According to r2SCAN+rVV10, orthorhombic lead beryllium oxide (PbBeO₂) in C222₁ has an incompressibility of 46 GPa.
At the r2SCAN level, cubic tantalum dihydride in Fm-3m shows an incompressibility of 209 GPa.
When HgO (Pnma) is measured, the bulk modulus is 44 GPa. At the r2SCAN+rVV10 level, HgO in R-3 shows an incompressibility of 28 GPa.
At the r2SCAN level, rhombohedral sodium gallium hydride (NaGa₂H₇) in R-3c shows an incompressibility of 7 GPa.
According to r2SCAN+rVV10, orthorhombic Li₂SiTeO₆ in Pnn2 has an incompressibility of 150 GPa.
According to PBE, cubic intermetallic Cr₃Re in Pm-3n has an incompressibility of 277 GPa.
At the r2SCAN level, tetragonal rhodium iron silicide (Rh₂FeSi) in I4/mmm shows an incompressibility of 239 GPa.
At the r2SCAN level, Sc2RuGe2 in C2/m shows an incompressibility of 118 GPa.
In the lab, TaN (phase not stated) shows a bulk modulus of 288 GPa. According to r2SCAN, tetragonal tantalum(III) nitride in I4₁md (spin-unpolarized) has an incompressibility of 359 GPa.
At the r2SCAN level, WOsSi in Pnma shows an incompressibility of 306 GPa.
At the r2SCAN level, CaLuNi8B2 in P6/mmm shows an incompressibility of 170 GPa.
According to r2SCAN+rVV10, cubic trilithium bismuthide has an incompressibility of 31 GPa.